Calculated properties

With r2SCAN-D4//ωB97X-D3(BJ), we obtain for electron-impact dissociative attachment of NbH$_{3}$ gas forming NbH$_{2}$ and H⁻ (remark: not checked against measurements; a structure keeps a stray imaginary mode) a thermodynamic energy threshold E$_{thr}$ at 0 K of 1.99 eV.
With r2SCAN-D4//ωB97X-D3(BJ), we obtain for the gas-phase dissociative ionization e⁻ + MoCpBr2 → MoBr2 + Cp⁺ + 2 e⁻ (remark: not checked against measurements) a thermodynamic energy threshold E$_{thr}$ at 0 K of 11.90 eV.
With ωB97M-V//ωB97X-D3(BJ), we obtain for the gas-phase dissociative ionization e⁻ + AlMe2(tBu) → AlMe2⁺ + tBu + 2 e⁻ (remark: not checked against measurements) a thermodynamic energy threshold E$_{thr}$ at 0 K of 9.03 eV.
With B2GP-PLYP-D3(BJ)//ωB97X-D3(BJ), we obtain for the gas-phase dissociative electron attachment e⁻ + MgCpBr → MgBr⁻ + Cp (remark: not checked against measurements) a thermodynamic energy threshold E$_{thr}$ at 0 K of 2.03 eV.